Simulation summary

Crystal  Symmetry  Method  Remark  Cell volume per atom [Å3/atom]
rhombohedral F6PbPd  R-3, No. 148  DFT (PBEsol)  doubtful: two programs disagree under PBEsol  16.2